First-principles data

At the LAK ΔSCF on r2SCAN geometries level, a Zn atom (neighbours O at 1.92, 1.94, 1.96 and 2.09 Å; nearest metal Zn at 2.97 Å; 2.47 Å from the defect) at interstitial H (charge +1; as a hydroxyl; nearest metals Zn at 2.4 Å, Zn at 2.5 Å, Zn at 2.5 Å, In at 2.8 Å and Zn at 2.9 Å) in amorphous indium-zinc oxide (2:1 In:Zn) (remark: not checked against measurements; a learned potential made the glass; without the cell's charged background, about 0.2 eV higher per unit of positive charge) shows a Zn 2p BE shift vs. mean Zn BE of the defect-free film of 0.25 eV. According to HSE06 ΔSCF on r2SCAN geometries, H at an interstitial site (H_i) in cubic zinc selenide (charge -1, atom: Zn with 1 H at 1.75 Å, 4 Se at 2.46 to 2.90 Å and 1 Zn at 2.95 Å, 1.8 Å from the defect) (remark: such values missed their lab check, which had only other elements) has a Zn 2p XPS chemical shift relative to the defect-free host of -0.76 eV.